Simulation summary

1. Mo(PF<sub>3</sub>)* → Mo* + PF<sub>3</sub>* on the Si-terminated (110) surface of Mo<sub>3</sub>Si: RPBE//rev-vdW-DF2 (remark: no saddle was found on the path) energy of the proposed path's top above the adsorbed reactant 1.02 eV
2. dissociation of adsorbed CHC into adsorbed C2 and H on O-precovered Mo(110) (14.3 O atoms per nm²), simulation cell of 1.12 nm² in the surface plane: RPBE//rev-vdW-DF2 (remark: the surface itself rearranges; the layer rearranges into a higher form than its reference, and a lower one may exist; the search may have missed a lower arrangement of the layer; no saddle, and the path may rise further) energy of the proposed path's top above the adsorbed reactant 2.17 eV
3. the reaction Ru(cyclo[CH2CHCHCHCHCH])(cymene)* → Ru(cymene)* + cyclo[CH2CHCHCHCHCH]* on Ru(0001), cymene: p-cymene: r2SCAN+rVV10//rev-vdW-DF2 (remark: the same calculation in rev-vdW-DF2 missed its lab check; the barrier may be far too high, as the path may not begin at the reactant's lowest pose; no saddle, as the path falls straight to the products) energy of the proposed path's top above the adsorbed reactant 1.23 eV
4. surface dissociation step RhCl(CO)<sub>2</sub>* + * → Rh(CO)<sub>2</sub>* + Cl* on Al/Rh-terminated RhAl(110): rev-vdW-DF2 (remark: this method missed its lab check; it probably has a faster way to split; no saddle was found on the path) energy of the proposed path's top above the adsorbed reactant 0.14 eV, energy of the proposed path's top relative to the gas-phase reactant -3.20 eV
5. reaction Co(CH3C(O)CHC(CH2)O)(acac)2* → Co(acac)2* + CH3C(O)CHC(CH2)O* on Al/Co-terminated CoAl(110), acac: acetylacetonate: RPBE//rev-vdW-DF2 (remark: close to its periodic image, so may depend on the cell's size; no saddle was found on the path; the top lies below the separated reactants or products) energy of the proposed path's top above the adsorbed reactant -0.18 eV
6. SiI<sub>3</sub>(a) → SiI<sub>2</sub>(a) + I(a) on the Si-terminated (111) face of NiSi<sub>2</sub>: r2SCAN+rVV10//rev-vdW-DF2 (remark: the same calculation in rev-vdW-DF2 missed its lab check; an earlier saddle may be higher; no saddle was found on the path; a reactant or product has no intact minimum) energy of the proposed path's top above the adsorbed reactant 0.29 eV
7. dissociation of SiH<sub>2</sub>N(C(CH<sub>3</sub>)(NCH<sub>3</sub>))(CH<sub>3</sub>)* into Me-amd* and SiH<sub>2</sub>* on the Ni-terminated δ-Ni<sub>2</sub>Si(100) surface (axes b < a < c), Me-amd: N,N'-dimethylacetamidinate: r2SCAN+rVV10//rev-vdW-DF2 (remark: the same calculation in rev-vdW-DF2 missed its lab check; no saddle was found on the path) energy of the proposed path's top above the adsorbed reactant 0.62 eV
8. reaction SiBr2N(CH3)2* → SiBrN(CH3)2* + Br* on Si-terminated ZrSi2(021) (axes c < a < b): RPBE//rev-vdW-DF2 (remark: no saddle, as the path falls straight to the products) energy of the proposed path's top above the adsorbed reactant 0.17 eV
9. the reaction Cu(dmap)2* → Cu(dmap)* + dmap* on Al-terminated θ-CuAl2(001) precovered with 1.6 dmap per nm², 1.83 nm² cell, dmap: 1-dimethylamino-2-propoxide: optB88-vdW//rev-vdW-DF2 (remark: the same calculation in rev-vdW-DF2 missed its lab check on clean surfaces' barriers; the layer rearranges into a higher form than its reference, and a lower one may exist; the surface itself rearranges; the barrier may be far too high, as the top wasn't joined to the reactant; no saddle, as the path falls straight to the products) energy of the proposed path's top above the adsorbed reactant 0.73 eV
10. the reaction SiClI2* → SiI2* + Cl* on Si/Ti-terminated C54-TiSi2(131) (axes a < b < c): optB88-vdW//rev-vdW-DF2 (remark: the same calculation in rev-vdW-DF2 missed its lab check; no saddle, and the path may rise further) energy of the proposed path's top above the adsorbed reactant 0.06 eV
11. the reaction Ti(HN(CH3)2)Cp(NH)* → TiCp(NH)* + HN(CH3)2* on N/Ti-terminated TiN(100): optB88-vdW//rev-vdW-DF2 (remark: the same calculation in rev-vdW-DF2 missed its lab check; no saddle, as the path falls straight to the products) energy of the proposed path's top above the adsorbed reactant 0.31 eV
12. Rh(CH<sub>2</sub>CHCH<sub>2</sub>)(CO)* dissociation into Rh(CO)* and CH<sub>2</sub>CHCH<sub>2</sub>* on Rh(211): r2SCAN+rVV10//rev-vdW-DF2 (remark: the same calculation in rev-vdW-DF2 missed its lab check; no saddle, and the path may rise further; the slab's lower magnetic state isn't used) energy of the proposed path's top above the adsorbed reactant 0.06 eV